We ran r2SCAN on HSE06 geometries on a complex of lithium incorporated on the magnesium sublattice and lithium incorporated on the magnesium sublattice in magnesium monoxide (charge -1, spin 1/2, about C2v symmetry, nucleus: Mg with 6 O at 2.07 to 2.13 Å, 2.13 Å from the atom with the most spin, mean of 2 alike) (remark: HSE06, which gave the structure, may spread the hole too far; the isotropic part lacks core polarization) and found that its A_iso(²⁵Mg) is 1.99 MHz and its axial component b of the ²⁵Mg hyperfine tensor (A_∥ = A_iso + 2b) is -0.14 MHz. When a complex of a magnesium substitutional and an oxygen substitutional in diamond (carbon) (charge -1, spin 1/2, about Cs symmetry, nucleus: Mg with 1 O at 1.75 Å and 10 C at 1.84 to 2.56 Å, part of the defect, 2.55 Å from the atom with the most spin) is calculated with r2SCAN on HSE06 geometries (remark: the isotropic part lacks core polarization), the A_iso(²⁵Mg) is 1.44 MHz and the axial component b of the ²⁵Mg hyperfine tensor (A_∥ = A_iso + 2b) is -0.33 MHz.